{"formula": "pristine Cu(100) surface", "case": "reaction NH3 → NH2* + H* (dissociative adsorption), 1.01 nm² cell", "xc": "rev-vdW-DF2//r²SCAN+rVV10", "remark": "r2SCAN+rVV10 missed its lab check on barriers", "barrier height referenced to the adsorbed state [eV]": 1.43, "apparent activation energy (TS relative to the separated reactants) [eV]": 0.68, "reverse activation barrier E_a(rev) [eV]": 1.00}
{"formula": "short-circuited TiC(111)/Pca2_1-Hf₀.₅Zr₀.₅O₂(001)/TiC(111) heterostructure with each electrode terminated by its Ti plane", "case": "8 cation planes thick, ordered alloy, rock-salt TiC strained to fit the film, abrupt single-domain model, polarization counted from cubic fluorite", "xc": "r²SCAN+rVV10", "remark": "this method missed its lab check; includes any change in the interface's bonding", "change in electron barrier height on polarisation reversal (pointing away from the electrode minus towards it) [eV]": 0.48, "effective interfacial screening length [Å]": 0.043}
{"formula": "a single Cu adatom on Al(111) with Ag in a quarter of its top layer", "xc": "r²SCAN+rVV10", "remark": "the added element's arrangement is assumed", "d(ad–Al), shortest, most stable site [Å]": 2.38, "height above the topmost atom of the clean surface at the most stable adsorption site [Å]": 1.65, "magnitude of the adatom's Hirshfeld magnetic moment (spin only) at the lowest-energy site [μ_B]": 0.00}
{"formula": "clean NiSi(010) surface (indexed in Pnma with b as the shortest axis)", "case": "I atom (bonded to Si of the surface) of reacted TiI4 (split into I2Ti (on Ni and Si), I (on Si) and I (on Ni)), coverage 0.89 per nm²", "xc": "r²SCAN ΔSCF on r²SCAN+rVV10 geometries", "remark": "not checked against measurements; the thin slab distorts; the surface is metastable, as it has a lower form; other products may be lower", "core-level I 3d5/2 binding-energy shift (relative to I bonded to Ti in gaseous titanium tetraiodide, after adding the adsorbate-free surface's work function) [eV]": -2.22, "initial-state part of the I 3d5/2 shift (relative to I bonded to Ti in gaseous titanium tetraiodide, after adding the adsorbate-free surface's work function) [eV]": -0.01, "final-state (screening) part of the I 3d5/2 shift (relative to I bonded to Ti in gaseous titanium tetraiodide, after adding the adsorbate-free surface's work function) [eV]": -2.21}
{"formula": "H-capped Si(111) (one H per first-layer Si) functionalized with 7.8 I per nm² by displacement of H", "case": "recoil ejection of I from the surface, kick along the outward normal to the I atom, which has 1 I-Si bond to the surface and is outermost, 1.15 nm² cell at 0 K, one trajectory after a recoil of 3.238 eV", "xc": "r²SCAN molecular dynamics", "instantaneous restoring force experienced by I at time 23.68 fs [eV/Å]": 1.68, "instantaneous restoring force experienced by I at time 51.5 fs [eV/Å]": 1.65, "instantaneous restoring force experienced by I at time 87.27 fs [eV/Å]": 0.88, "instantaneous restoring force experienced by I at time 131 fs [eV/Å]": 0.52, "instantaneous restoring force experienced by I at time 178.69 fs [eV/Å]": 0.26}
{"formula": "dissociation of adsorbed SiCl₂OCH(CH₃)₂ into adsorbed CH₃CH(CH₃)O and SiCl₂ on Si/Ti-terminated C54-TiSi₂(131) (axis setting a < b < c)", "xc": "harmonic transition-state theory on r²SCAN+rVV10//rev-vdW-DF2", "remark": "the same calculation in rev-vdW-DF2 missed its lab check on barriers; the saddle has no imaginary mode on a rigid slab; the barrier may be too low, as DFT didn't follow the whole path", "log₁₀ of the forward rate constant k_f (s⁻¹) at 200 °C": 6.0, "log₁₀ of the forward rate constant k_f (s⁻¹) at 300 °C": 7.3, "log₁₀ of the forward rate constant k_f (s⁻¹) at 400 °C": 8.1, "log10 of the reverse rate coefficient in s⁻¹ per surface site at 300 °C, for unit coverages of the reacting species": 0.3}
{"formula": "gas-phase dissociative electron attachment e⁻ + Ru(NH2)(hfac)(CO)2 → Ru(hfac)(CO)2⁻ + NH2", "case": "hfac: hexafluoroacetylacetonato", "xc": "r²SCAN-D4//ωB97X-D3(BJ)", "remark": "not checked against measurements", "minimum energy thermochemically required for the reaction at 0 K [eV]": -0.51}
{"formula": "4H-SiC", "case": "pair made of a Ti-for-Si substitution and an O-for-C substitution, 4H polytype, charge +1, spin 1/2, on the hexagonal site of C and the quasi-cubic site of Si, about Cs symmetry, nucleus: Si with 4 C at 1.85 to 1.91 Å, 3.23 Å from the atom with the most spin, mean of 2 alike", "xc": "HSE06", "remark": "the isotropic part lacks core polarization", "smallest-magnitude principal value of the ²⁹Si hyperfine tensor [MHz]": -11.3, "median-magnitude eigenvalue of A(²⁹Si) [MHz]": -11.9, "²⁹Si HF tensor principal value A_ii (largest in magnitude) [MHz]": -13.7}
{"formula": "pristine Rh(111) surface", "case": "reaction NH3 → NH2* + H* (dissociative adsorption), 0.99 nm² cell", "xc": "rev-vdW-DF2//r²SCAN+rVV10", "remark": "r2SCAN+rVV10 missed its lab check on barriers; its electronic state is in doubt; r2SCAN+rVV10's magnetism here may be an artefact", "barrier height referenced to the adsorbed state [eV]": 1.37, "apparent activation energy (TS relative to the separated reactants) [eV]": 0.24, "reverse activation barrier E_a(rev) [eV]": 1.20}
{"formula": "monoclinic HfO2", "sg": "P21/c", "case": "La on Hf's site next to Ta on Hf's site, charge -1, spin 1/2, about C1 symmetry, nucleus: O with 3 Hf at 2.07 to 2.34 Å, 1 Ta at 2.25 Å and 1 O at 2.38 Å, 2.25 Å from the atom with the most spin", "xc": "PBEsol on HSE06 geometries", "isotropic hyperfine parameter a for ¹⁷O [MHz]": 0.79, "¹⁷O dipolar hyperfine coupling T (A∥ = a_iso + 2T) [MHz]": -3.46, "net spin within the atom's Voronoi cell [electrons]": 0.039}
{"formula": "hydroxylated (1̄11) face of monoclinic-phase ZrO₂ bearing 4.5 bridging OH groups per square nanometer", "case": "C atom (bonded to 4 C) of intact adsorbed tBuCOOH, coverage 0.75 per nm²", "xc": "r²SCAN+rVV10", "remark": "at best metastable, as a reacted form is lower", "d_min(C–C) [Å]": 1.52, "longest C–C bond [Å]": 1.54, "vertical position with respect to the top non-H surface atom prior to adsorption [Å]": 2.9}
{"formula": "Si2CN4", "sg": "Aea2", "case": "Cd on Si's site", "xc": "r2SCAN", "remark": "this charge state isn't settled", "r_min(Cd–N), charge state q = -4 [Å]": 2.13, "off-center displacement of Cd (charge state -4) [Å]": 0.50}
{"formula": "clean TiN(100) surface", "case": "O atom (in C11H10Co2O5; bonded to C, and to Ti of the surface; O-C 1.19 Å, O-surface Ti 2.28 Å; one of 3 alike) of the adsorbed product of the step CCTBA → CO* + C11H10Co2O5* (CCTBA dissociates at its Co-C bond), coverage 0.86 per nm²", "xc": "PBEsol ΔSCF on r²SCAN+rVV10 geometries", "remark": "its lab check passed, but had no case like this; the product may have lower forms", "O 1s binding energy (referenced to the Fermi level, calibrated to one measured line) [eV]": 532.95}
{"formula": "Re", "sg": "P63/mmc", "case": "C trapped at a vacancy", "xc": "r2SCAN", "remark": "not checked against measurements", "base-10 logarithm of the number of vacancies per host atom needed to bind half of the carbon atoms at 100 °C": -8.4, "base-10 logarithm of the number of vacancies per host atom needed to bind half of the carbon atoms at 400 °C": -5.1, "base-10 logarithm of the number of vacancies per host atom needed to bind half of the carbon atoms at 800 °C": -3.6}
{"formula": "Al(CH3CH(CH2)CH3)F adsorbed on Al-terminated D023-ZrAl3(110)", "xc": "optB88-vdW//rev-vdW-DF2", "remark": "the same calculation in rev-vdW-DF2 missed its lab check", "E_form using solid Al and CH₄, HF and H₂ gases as references [eV]": -0.36}
{"formula": "clean GaN(101̄0)", "case": "band of the symmetric Ga-N stretch of N bonded to three Ga and Hf (mixed with the skeletal bend at Ga bonded to four N; 2 modes per cell) at the reacting site after the step Hf(NMe2)4 → Hf(NMe2)3* + NMe2*, 1.0 nm² cell", "xc": "PBEsol", "remark": "not checked against measurements; the product may have lower forms", "absolute IR intensity A per cell (E-field perpendicular to the surface) [km/mol]": 0.8}
{"formula": "hexacoordinate site on the (100) face of ScF₃", "case": "reaction Sc* + pyridine(g) → Sc(py)* (py = pyridine) at a top Sc atom (originally bonded to 6 F), 1.62 nm² cell", "xc": "HSE06-D3(BJ)//r²SCAN+rVV10", "remark": "not checked against measurements; a state may be metastable", "reaction energy of the ligand uptake step [eV]": -1.37}
{"formula": "the reaction NH3* → NH2* + H* on Ir(111) precovered with 1.2 (Cp) per nm²", "case": "1.61 nm² cell", "xc": "optB88-vdW//rev-vdW-DF2", "remark": "not checked against measurements", "ΔE_rxn (species adsorbed separately) [eV]": 0.26}
{"formula": "clean NiAl(110) surface with an adsorbed Zn_2 cluster", "case": "lowest form found, unreacted with the surface", "xc": "RPBE", "remark": "the same calculation in r2SCAN+rVV10 missed its lab check", "energy per atom to break the cluster up completely into isolated adatoms on the surface [eV]": 0.03, "E_(N−1) + E_1 − E_N (adsorbed clusters and isolated adatom) [eV]": 0.07, "energy per atom relative to the bulk metal [eV]": 0.04, "binding energy per atom relative to free atoms (positive = bound) [eV]": 0.70}
{"formula": "Zn₇MgSe₈", "sg": "F4̄3m", "case": "Zr-for-Zn substitution, an ordered alloy, on the 4b site with 4 Se neighbours at a mean 2.47 Å", "xc": "HSE06", "r_min(Zr–Se), charge state q = +2 [Å]": 2.55, "off-center displacement of Zr (charge state +2) [Å]": 0.04, "r_min(Zr–Se), charge state q = +1 [Å]": 2.61, "off-center displacement of Zr (charge state +1) [Å]": 0.03, "r_min(Zr–Se), charge state q = 0 [Å]": 2.65, "off-center displacement of Zr (charge state 0) [Å]": 0.00}
{"formula": "Ag", "sg": "Fm3̄m", "case": "isolated [110] wire in vacuum, 2.29 nm in diameter,, 69 atoms per repeat", "xc": "r2SCAN", "N_broken/N_bulk for bonds no longer than 3.48 Å in the ideal cut [%]": 11, "ratio of undercoordinated to total atoms N_uc/N_tot for the ideal bulk truncation [%]": 38}
{"formula": "beta-Ga₂O₃", "case": "pair made of a Li interstitial and a Be-for-Ga substitution, charge 0, on the Ga site with 4 O at 1.84 to 1.87 Å", "xc": "r2SCAN", "Bader partial charge q on one oxygen atom lying 1.3 Å from the defect center [e]": -1.48, "Bader partial charge q on one oxygen atom lying 2.1 Å from the defect center [e]": -1.33, "q_Bader(O) averaged over 2 atoms 2.2 Å from the defect center [e]": -1.43, "q_Bader(O) averaged over 2 atoms 2.8 Å from the defect center [e]": -1.33, "Bader partial charge q on one gallium atom lying 3.2 Å from the defect center [e]": 1.96, "Bader partial charge q on one oxygen atom lying 3.5 Å from the defect center [e]": -1.30}
{"formula": "Ti₂CN", "sg": "I4₁/amd", "case": "Re–vacancy pair moving on the Ti sublattice, an ordered alloy", "xc": "r2SCAN", "remark": "this method missed its lab check", "Q at fixed vacancy concentration [eV]": 3.93}
{"formula": "SiO₂(101) (α-cristobalite, 4.9 single silanols/nm²)", "case": "reaction O-AlMe2* + glycol → O-AlMe(OCH2CH2OH)* + CH4 (co-reactant's ligand exchange; following O-H* + AlMe3 → O-AlMe2* + CH4; the grafted Al is bonded to one O and one OH of the surface), 1.63 nm² cell", "xc": "HSE06-D3(BJ)//r²SCAN+rVV10", "slab LUMO energy relative to vacuum after the reaction step (any gaseous product removed) [eV]": -1.05}
{"formula": "SiO₂/Al₀.₂₅Ga₀.₇₅N (polar faces)", "case": "N atom (bonded to 1 Al at 1.93 Å, 1 Si at 1.97 Å and 3 Ga at 1.97 to 2.31 Å; bonded to the added Si; 3.6 Å into the Al0.25Ga0.75N from the interface at the metal face (0001) of Al0.25Ga0.75N) at a Ga dangling bond (backed by three N) with Si in place of the Ga (charge +2; 1.6 Å into the Al0.25Ga0.75N from the interface at the metal face (0001) of Al0.25Ga0.75N) in a stack", "xc": "HSE06 ΔSCF", "remark": "atoms' shifts narrowly missed their lab check; one small model of the interface", "N 1s XPS chemical shift relative to the average binding energy inside defect-free Al₀.₂₅Ga₀.₇₅N [eV]": 1.51}
{"formula": "dissociative electron attachment to gas-phase TiF₄(C₂H₄) producing TiF₄⁻ and C₂H₄", "xc": "CCSD(T)//ωB97X-D3(BJ)", "remark": "not checked against measurements; some of this molecule's thresholds have a large triples correction", "minimum energy thermochemically required for the reaction at 0 K [eV]": -1.49}
{"formula": "conversion of surface-bound CH₃CH₂OH to surface-bound CH₃CH₂O and one H adatom on Ru(0001) with acac preadsorbed at an areal density of 2.5 nm⁻²", "case": "1.59 nm² cell, acac: acetylacetonate", "xc": "harmonic transition-state theory on rev-vdW-DF2", "remark": "this method missed its lab check on clean surfaces' barriers; the barrier may be too high, as the path starts above the reactants' lowest state", "log₁₀ of the forward rate constant k_f (s⁻¹) at 200 °C": 5.6, "log₁₀ of the forward rate constant k_f (s⁻¹) at 300 °C": 7.0, "log₁₀ of the forward rate constant k_f (s⁻¹) at 400 °C": 8.0}
{"formula": "wurtzite ZnO", "case": "Ru-for-Zn substitution, net spin 5 μB at charge +1 and 4 μB at charge 0", "xc": "r2SCAN", "remark": "one charge would lose its carrier to a band", "configuration coordinate displacement ΔQ for the +1/0 transition [amu^½ Å]": 4.06, "largest single-atom relaxation between charge states +1 and 0 [Å]": 0.33}
{"formula": "the transition state of the gas-phase oxidative addition CoH(PF3)3 + H2 → CoH3(PF3)3", "case": "singlet path, step 2 of 2", "xc": "ωB97X-D3(BJ)", "scissile H–H bond distance [Å]": 1.38, "Mayer bond order of the hydrogen–hydrogen bond that breaks during the reaction": 0.21, "r(Co–H) for the bond made in the reaction [Å]": 1.46, "Mayer bond order of the new Co–H bond made by the reaction": 0.66}
{"formula": "clean In₀.₅Ga₀.₅As(110) surface", "case": "surface Ga atom (bonded to 3 As, and to N of the adsorbate; 0.6 Å below the adsorbate-free surface's top heavy atom) beside intact adsorbed aniline, coverage 0.69 per nm²", "xc": "r²SCAN on r²SCAN+rVV10 geometries", "remark": "the alloy is an ordered stand-in", "ground-state Bader charge of Ga [e]": 0.79, "final-state Bader charge of Ga, including the core-hole charge [e]": 0.73}
{"formula": "ZrHfO₄", "sg": "Pc", "case": "pair made of a W-for-Hf substitution and a La-for-Zr substitution, polar orthorhombic phase, Hf and Zr in alternate (001) planes, charge 0, spin 1/2, about C1 symmetry, nucleus: Zr with 7 O at 2.03 to 2.26 Å, 3.46 Å from the atom with the most spin", "xc": "HSE06", "remark": "hardly checked against measurements for such a metal; the isotropic part is numerically unsure by about 3 MHz; the isotropic part lacks core polarization", "smallest-magnitude principal value of the ⁹¹Zr hyperfine tensor [MHz]": -7.25, "intermediate-magnitude principal value of the ⁹¹Zr hyperfine tensor [MHz]": -8.06, "zirconium-91 principal hyperfine coupling (largest in magnitude) [MHz]": -9.65}
{"formula": "the gas-phase dissociative electron attachment e⁻ + RuH(iPr-amd)(CO)2 → RuH(CO)2 + iPr-amd⁻", "case": "iPr-amd: N,N'-diisopropylacetamidinato", "xc": "ωB97M-V//ωB97X-D3(BJ)", "remark": "not checked against measurements", "minimum energy thermochemically required for the reaction at 0 K [eV]": 2.25}